Simulation summary

compound & space group & case & theory & remark & result \\
\hline
a-InGaZnO$_4$ model prepared by cooling at 270 K/ps & - & O atom (bonded to 1 Ga and 2 Zn; 3.58 Å from the defect) at interstitial H (charge +1; as a hydroxyl; nearest metals Ga at 2.4 Å, In at 2.6 Å, In at 2.8 Å, Zn at 2.9 Å and Ga at 3.1 Å) & r²SCAN & such values missed their lab check; a learned potential made the glass & ¹⁷O quadrupole coupling constant (C_Q) -4.43 MHz; η$_Q$ 0.88 \\
initially bare amorphous Al$_2$O$_3$ surface at an adsorbed HF coverage of 5.4 nm⁻² & - & reaction HF(g) → HF(surface, split or whole), surface unit cell of 1.11 nm² & RPBE//r2SCAN+rVV10 & not checked against measurements; a rebuilt layer, which a real surface needn't reach; one patch of a glass that a learned potential made; the slab may be too thin & coverage-averaged reaction energy, 0 → this coverage -1.16 eV; average ΔE of reaction over the coverage range from 2.7 per nm² to the present coverage -0.46 eV \\
rock-salt magnesia & - & oxygen–magnesium divacancy, most stable configuration of each charge state & r²SCAN & not checked against measurements & (1−/2−) defect level above the top of the valence band 4.32 eV; linear pressure coefficient of ε(-1/-2) − E$_{VBM}$ 19 meV/GPa; d[E$_C$ − ε(-1/-2)]/dP 43 meV/GPa \\
clean GaN(10$\bar{1}$0) surface & - & C atom (in C2H3O2; bonded to 3 H and C) of reacted acetic acid (split into C2H3O2 (on Ga) and H (on N)), surface coverage 1.01 nm⁻² & PBEsol ΔSCF on r2SCAN+rVV10 geometries & not checked against measurements; other products may be lower & chemical shift ΔE$_b$ of the carbon 1s binding energy relative to carbon bonded to 3 hydrogen atoms and to carbon in AcOH vapour -0.93 eV \\
amorphous In-Ga oxide (In:Ga = 3:1) & - & O atom (bonded to 2 In and 2 Ga; 3.73 Å from the defect) at an O vacancy (charge +2; the missing O was bonded to 1 In and 2 Ga; nearest metals Ga at 2.1 Å, In at 2.3 Å, Ga at 2.8 Å, In at 3.4 Å and Ga at 3.4 Å) & r²SCAN & such values missed their lab check; a learned potential made the glass; includes a lasting rearrangement of the glass; the sign means little, as η is near 1 & ¹⁷O quadrupole coupling constant (C_Q) 2.13 MHz; η$_Q$ 0.95 \\
bare NiSi(010), in the setting Pnma, whose b is the shortest axis & - & C atom (in C6H18N3Si; bonded to 3 H and N; one of 6 alike) of reacted SiH(NMe2)3 (split into C6H18N3Si (on Si) and H (on Ni)), coverage 0.89 per nm² & RPBE ΔSCF on r2SCAN+rVV10 geometries & its lab check passed, but had no case like this; the thin slab distorts; the surface is metastable, as it has a lower form; other products may be lower; the hole is probably overscreened in this small cell & binding energy E$_b$ of the carbon 1s level with respect to the Fermi energy after calibration to one experimental line 285.97 eV \\
single Mo adatom on Cu(111) with Al in a quarter of its top layer & - & - & transition-state theory on RPBE with r2SCAN+rVV10's prefactor & not checked against measurements; the added element's arrangement is assumed; only a scale, as the barrier is under 3 kT & rate constant k$_{hop}$(25 °C) per path, easiest direction 1.7e+11 s⁻¹; rate constant k$_{hop}$(100 °C) per path, easiest direction 2.5e+11 s⁻¹; rate constant k$_{hop}$(250 °C) per path, easiest direction 4e+11 s⁻¹; rate constant k$_{hop}$(400 °C) per path, easiest direction 5.2e+11 s⁻¹ \\
Ti$_4$P$_3$ & I$\bar{4}$3d, #220 & - & optB88-vdW//rev-vdW-DF2 & not checked against measurements & formation free energy at 200 °C with harmonic phonons, referenced to solid Ti and black phosphorus -1.156 eV atom⁻¹; formation free energy at 300 °C with harmonic phonons, referenced to solid Ti and black phosphorus -1.151 eV atom⁻¹; formation free energy at 400 °C with harmonic phonons, referenced to solid Ti and black phosphorus -1.146 eV atom⁻¹ \\
AlHF* → AlH* + F* on Al/Co-terminated CoAl(110) & - & - & rev-vdW-DF2 & this method missed its lab check & activation energy (E$_a$) relative to the adsorbed reactant state 1.52 eV \\
3C-carborundum & F$\bar{4}$3m, #216 & Cu atom occupying a Si lattice site, charge q = 0, 2S = 3, n$_{def}$ = 1×10²⁰ cm⁻³ & HSE06 (partly with r2SCAN force constants) + T-matrix and Boltzmann transport & the same calculation in r2SCAN missed its lab check; leaves out scattering by the defect's spin or reorientation; from a small supercell, whose images affect the defect strongly & mean defect scattering rate of 2 THz phonons 0.26 ns⁻¹; mean defect scattering rate of 3 THz phonons 2.1 ns⁻¹; mean defect scattering rate of 4 THz phonons 19 ns⁻¹; mean defect scattering rate of 6 THz phonons 160 ns⁻¹; mean defect scattering rate of 8 THz phonons 72 ns⁻¹; mean defect scattering rate of 12 THz phonons 110 ns⁻¹ \\
gas-phase reaction ReEt(CO)5 → Re(CO)5 + Et & - & - & PBE0-D3(BJ) & - & R(Re-C_LG) in the reactant, LG = leaving group 2.292 Å; sum of Wiberg-Mayer bond orders to the leaving ligand 0.50; relaxed force constant of the bond that breaks 146 N/m; net Bader charge on the leaving group in the reactant -0.31 e; electronic dissociation energy to unrelaxed fragments 259 kJ mol⁻¹ \\
reaction Ru(chd)* + O* → Ru* + cyclo[CH(O)CH2CH2CHCHCH]* on Ru(10-11) & - & chd: 1,3-cyclohexadiene & rev-vdW-DF2 & this method missed its lab check; the saddle is only one stage's, and another may be higher; DFT didn't follow the whole path & activation energy relative to the separately adsorbed reactants 1.94 eV \\
gas-phase ion-pair formation e⁻ + PMe2(NCO) → PMe(NCO)⁺ + CH3⁻ + e⁻ & - & - & CCSD(T)//ωB97X-D3(BJ) & not checked against measurements & thermodynamic energy threshold E$_{thr}$ at 0 K 10.83 eV \\
BH$_2$N(CH$_3$)$_2$ on Mo(111) & - & - & rev-vdW-DF2 & this method missed its lab check on binding energies & harmonic Gibbs free energy of adsorption at 10 Pa and 200 °C -0.65 eV; harmonic Gibbs free energy of adsorption at 10 Pa and 300 °C -0.38 eV; harmonic Gibbs free energy of adsorption at 10 Pa and 400 °C -0.11 eV \\
orthorhombic Hf$_{0.5}$Zr$_{0.5}$O$_2$ thin film between (111)-oriented TiN electrodes, with 5.6 additional oxygen atoms per square nanometer & - & Hf atom (bonded to 5 O at 2.09 to 2.20 Å and 1 B at 2.36 Å; bonded to the added B; 2.7 Å into the orthorhombic Hf0.5Zr0.5O2 from the electrode's outer plane that the polarization points towards) at interstitial B (1.6 Å into the orthorhombic Hf0.5Zr0.5O2 from the electrode's outer plane that the polarization points towards) in a stack & LAK ΔSCF on r2SCAN geometries & atoms' shifts narrowly missed their lab check; one small model of the interface; the oxide has a head-to-head domain wall; includes a wider rearrangement of the stack; atoms move off their sites; without the defect, a final state screened by an electron from the metal, up to 1 eV under the poorly screened one; a final state screened by an electron from the metal, up to 1 eV under the poorly screened one; the frozen core made Hf's shifts 21% too large in test molecules & Hf 4f chemical shift relative to the same atom in the absence of the defect -1.09 eV \\
an adlayer of CoCp on Si-terminated CoSi2(111) & - & 1.49 nm² cell & rev-vdW-DF2 & - & work function at an adsorbate density of 0.7 nm⁻² 4.35 eV; adsorbate Bader charge, averaged over the adlayer, at 0.7 adsorbates/nm² 0.19 e; work function at an adsorbate density of 1.3 nm⁻² 3.83 eV; adsorbate Bader charge, averaged over the adlayer, at 1.3 adsorbates/nm² 0.12 e; work function at an adsorbate density of 2.0 nm⁻² 3.47 eV; adsorbate Bader charge, averaged over the adlayer, at 2.0 adsorbates/nm² 0.07 e \\
F-doped silicon oxide (SiOF) with 7 at.% F (amorphous Si$_{36}$F$_8$O$_{68}$ model) & - & reaction Si-F + HBr → Si-Br + HF of one molecule with one Si-F bond, at one 1.58 Å bond picked for a low transition state, with the attacked Si bonded to 1 F and 3 O, and the leaving F to 1 Si, in the product & r2SCAN+rVV10 & the glass is a bond-switching model & net atomic charge on the attacked Si (Bader) 3.15 e; Bader charge on the Br atom of the molecule -0.69 e \\
moly disilicide & I4/mmm, #139 & Sb atom occupying a Si lattice site & r²SCAN & - & defect relaxation volume (225-site supercell) 9.8 Å³; shortest defect–Mo distance 2.65 Å; Q$_{Bader}$(Sb), defect atom -0.04 e \\
clean Ge(100)-p(2×2) with buckled dimers & - & AsH3 adsorbed, 1.28 nm² surface unit cell & optB88-vdW//r2SCAN+rVV10 & not checked against measurements & molecular E$_{ads}$, negative for exothermic adsorption -0.65 eV \\
aqueous conversion of [Fe(NO3)2(H2O)4]⁺ (octahedral, sextet, ligand bound by 2 O) to [Fe(NO3)2(H2O)4]⁺ (dodecahedral, sextet, ligand bound by 4 O) & - & ligand, in any protonation state: nitrate & ωB97M-V/SMD//B3LYP-D4 with no outer waters & not checked against measurements & standard Gibbs free energy change at 25 °C 2.0 kJ mol⁻¹ \\
aqueous conversion of [Mn(OH)3(H2O)]⁻ (distorted tetrahedral, sextet) to [Mn(OH)3]⁻ (trigonal planar, sextet) & - & water in the balanced reaction taken as liquid & LC-ωPBE-D3(BJ)/SMD//B3LYP-D4 with no outer waters & not checked against measurements & standard Gibbs free energy change at 25 °C 7.1 kJ mol⁻¹ \\
amorphous Si3N4 with 4.3 F and 4.3 NH per nm² & - & reaction aniline → NHPh* + H* (by N-H scission, opening one of the surface's Si-N bonds), 1.16 nm² cell & optB88-vdW//r2SCAN+rVV10 & not checked against measurements; its edge-sharing tetrahedra may be unusually reactive; one patch of a glass that a learned potential made; the slab has a lower form & ΔE$_{rxn}$ (separated reactants → adsorbed products) -1.28 eV \\
gaseous As(NMe2) & - & name: (dimethylamido)arsenic & r2SCAN-D4//ωB97X-D3(BJ) & not checked against measurements; a ground state's spin is unsure & IP_vert 7.03 eV; first adiabatic ionization energy 6.87 eV; EA_v 0.71 eV; adiabatic electron affinity (AEA) 0.81 eV \\
Cu in place of one W atom 4.4 Å below the W(110) surface & - & - & rev-vdW-DF2 & this method missed its lab check on pure metals & substitutional formation energy E$_{form}$ (Cu supplied by solid copper, W removed to solid tungsten) 1.46 eV \\
F/Si(100), coverage 10.2 F nm⁻², adsorbed on the clean p(2×2) buckled-dimer reconstruction & - & removal of one surface atom as SiF2(g), surface unit cell of 1.18 nm² & r2SCAN+rVV10 & not checked against measurements; a rebuilt layer, which a real surface needn't reach; an upper bound & energy required for removal at the least strongly held site found, any ligands being taken from the surface 3.21 eV \\
gas-phase DI channel e⁻ + SbF$_5$ → 2e⁻ + SbF$_4$⁺ + F & - & - & ωB97M-V//ωB97X-D3(BJ) & not checked against measurements & thermodynamic energy threshold E$_{thr}$ at 0 K 14.10 eV \\
gas-phase reaction Sb(tBu)Cl2 → SbCl2 + tBu & - & - & r2SCAN-D4//PBE0-D3(BJ) & - & bond dissociation enthalpy at 298 K 191.8 kJ mol⁻¹ \\
free-standing (101) slab of polar orthorhombic (Pca21) Hf$_{0.5}$Zr$_{0.5}$O$_2$ with 8 cation layers & - & polar axis c, Hf and Zr in alternate planes, with 1 × (O replaced by N on the positive face and O replaced by F on the negative face) per 37 Å² cell & r2SCAN+rVV10 & not checked against measurements & surface stress along the 5.04 Å cell edge (tensile positive) -0.86 N/m; surface stress τ transverse to the 5.04 Å unit-cell edge (τ > 0 tensile) 3.79 N/m; magnitude of the shear component of the surface stress along the 5.04 Å axis 0.67 N/m \\
amorphous In-Ga-Zn oxide (In:Ga:Zn = 1:2:1) & - & In atom (bonded to 5 O; 3.42 Å from the defect) at an O vacancy (charge 0; the missing O was bonded to 1 In and 2 Ga; nearest metals In at 1.6 Å, Ga at 1.7 Å, Ga at 2.9 Å, In at 3.1 Å and Zn at 3.4 Å) & r²SCAN & not checked against measurements; a learned potential made the glass; includes a lasting rearrangement of the glass; with the core hole its sign may differ & In 1s binding energy shift without final-state effects, relative to the In average in the defect-free film 0.15 eV; initial-state In 1s core-level shift (CLS) from the same atom's binding energy in the pristine structure -0.14 eV \\
gaseous Si(NC4H8) & - & name: (pyrrolidino)silicon & ωB97M-V//ωB97X-D3(BJ) & a ground state's spin is unsure & Si 3p component of the MO hosting the attached electron after geometry relaxation of the anion 82 %; N 2p component of the MO hosting the attached electron after geometry relaxation of the anion 8 %; fraction of the relaxed anion's excess-electron orbital outside the occupied free-atom shells 6 %; √⟨r²⟩ of the excess-electron orbital at the anion's equilibrium structure 2.5 Å \\
scission of surface-bound Si(CH$_3$)$_3$ into surface-bound Si(CH$_3$)$_2$ and CH$_3$ on Ni(111) & - & - & optB88-vdW//rev-vdW-DF2 & not checked against measurements & reaction energy with each species adsorbed separately -0.11 eV \\
Pd$_2$Al$_3$ & P$\bar{3}$m1, #164 & Al_Pd-V_Pd pair & GGA-PBEsol & not checked against measurements & pairing energy (isolated defects minus complex) for Pd vacancy and Al on Pd's site 0.21 eV \\